Computed values

1. HfTaB2 (Amm2): r²SCAN D_calc 13.18 g/cm3, E_hull (compound itself excluded from the hull) 10 meV per atom, cohesive energy of the solid 7.51 eV/atom, total density of states (TDOS) at EF 0.30 per eV per atom
2. Fe₃VP₄O₁₆ (No. 6): r2SCAN+U D_calc 3.59 g/cm3, E_hull (compound itself excluded from the hull) 12 meV per atom
3. Cd₃Na (No. 225): r2SCAN+rVV10 D_calc 6.94 g/cm3, E_hull (compound itself excluded from the hull) 38 meV per atom, cohesive energy of the solid 1.35 eV/atom, total density of states (TDOS) at EF 0.28 per eV per atom
4. SnSb₃ (No. 166): r2SCAN+rVV10 D_calc 6.72 g/cm3, E_hull (compound itself excluded from the hull) 4 meV per atom, cohesive energy of the solid 2.97 eV/atom, total density of states (TDOS) at EF 0.28 per eV per atom
5. In₄Ba₅Sb₆ (No. 59): r2SCAN+rVV10 D_calc 5.67 g/cm3, E_hull (compound itself excluded from the hull) -21 meV per atom, cohesive energy of the solid 3.52 eV/atom
6. Fe3Ir (Fm-3m): r²SCAN D_calc 11.77 g/cm3, E_hull (compound itself excluded from the hull) 7 meV per atom, cohesive energy of the solid 5.43 eV/atom, total density of states (TDOS) at EF 0.29 per eV per atom
7. VBi₃O₇ (No. 2): r2SCAN+rVV10 D_calc 7.83 g/cm3, E_hull (compound itself excluded from the hull) 17 meV per atom, cohesive energy of the solid 4.76 eV/atom
8. TaBe3 (R-3m): r²SCAN D_calc 8.32 g/cm3, E_hull (compound itself excluded from the hull) -47 meV per atom, cohesive energy of the solid 5.10 eV/atom, total density of states (TDOS) at EF 0.25 per eV per atom; vs experiment: density 8.345 g/cm³ (X-ray density)
9. Pd₃Li₄ (No. 166): vdW-DF-cx D_calc 6.14 g/cm3, E_hull (compound itself excluded from the hull) 25 meV per atom, total density of states (TDOS) at EF 0.24 per eV per atom
10. Pd₁₃Ge₂ (No. 12): r²SCAN D_calc 11.44 g/cm3, E_hull (compound itself excluded from the hull) 50 meV per atom, cohesive energy of the solid 4.27 eV/atom, total density of states (TDOS) at EF 0.99 per eV per atom
11. FePt5Ga2 (Cmmm): r²SCAN D_calc 16.54 g/cm3, E_hull (compound itself excluded from the hull) 16 meV per atom, cohesive energy of the solid 5.33 eV/atom, total density of states (TDOS) at EF 0.27 per eV per atom
12. LiSn4Se5 (I4/m): r²SCAN D_calc 5.72 g/cm3, E_hull (compound itself excluded from the hull) 40 meV per atom, cohesive energy of the solid 3.28 eV/atom, total density of states (TDOS) at EF 0.32 per eV per atom
13. Mg3Ni2Ge (Fd-3m): r²SCAN D_calc 4.74 g/cm3, E_hull (compound itself excluded from the hull) -2 meV per atom, cohesive energy of the solid 3.35 eV/atom, total density of states (TDOS) at EF 0.49 per eV per atom
14. ZrNi3Ge2 (Pnma): r²SCAN D_calc 8.16 g/cm3, E_hull (compound itself excluded from the hull) 131 meV per atom, cohesive energy of the solid 5.00 eV/atom, total density of states (TDOS) at EF 0.49 per eV per atom
15. IrMnO₄ (No. 65): r2SCAN+rVV10 D_calc 8.63 g/cm3, E_hull (compound itself excluded from the hull) 38 meV per atom, cohesive energy of the solid 5.24 eV/atom, total density of states (TDOS) at EF 0.27 per eV per atom
16. half-Heusler SnNiZr: r2SCAN+rVV10 D_calc 7.88 g/cm3, E_hull (compound itself excluded from the hull) -191 meV per atom, cohesive energy of the solid 5.56 eV/atom; vs experiment: density 7.81 g/cm³ (MgAgAs type, X-ray density, X-ray powder diffraction)
17. Sc₃Se₃S (No. 214): r²SCAN D_calc 4.35 g/cm3, E_hull (compound itself excluded from the hull) 28 meV per atom, cohesive energy of the solid 5.23 eV/atom, total density of states (TDOS) at EF 0.42 per eV per atom
18. Sc₃AsTe₂ (No. 166): r2SCAN+rVV10 D_calc 5.49 g/cm3, E_hull (compound itself excluded from the hull) 6 meV per atom, cohesive energy of the solid 4.95 eV/atom, total density of states (TDOS) at EF 0.70 per eV per atom
19. BaCdOTe (P63mc): r²SCAN D_calc 5.75 g/cm3, E_hull (compound itself excluded from the hull) -45 meV per atom, cohesive energy of the solid 3.80 eV/atom
20. V₂Si (No. 62): GGA-PBEsol D_calc 5.55 g/cm3, E_hull (compound itself excluded from the hull) 59 meV per atom, total density of states (TDOS) at EF 0.51 per eV per atom; vs experiment: V2Si (phase not stated): density 5.48 g/cm³ (288 to 298 K)
21. Zn₄Ba₃ (No. 71): r²SCAN D_calc 4.84 g/cm3, E_hull (compound itself excluded from the hull) 32 meV per atom, cohesive energy of the solid 1.89 eV/atom, total density of states (TDOS) at EF 0.76 per eV per atom
22. V₃B₄ (No. 71): r²SCAN D_calc 5.51 g/cm3, E_hull (compound itself excluded from the hull) 6 meV per atom, cohesive energy of the solid 6.42 eV/atom, total density of states (TDOS) at EF 0.38 per eV per atom; vs experiment: density 5.5 g/cm³ (given as specific gravity)
23. Li2ZnS2 (P3m1): r2SCAN+rVV10 D_calc 2.93 g/cm3, E_hull (compound itself excluded from the hull) 40 meV per atom, cohesive energy of the solid 3.47 eV/atom
24. ZrIn₂Se₃ (No. 11): r²SCAN D_calc 5.42 g/cm3, E_hull (compound itself excluded from the hull) 39 meV per atom, cohesive energy of the solid 3.99 eV/atom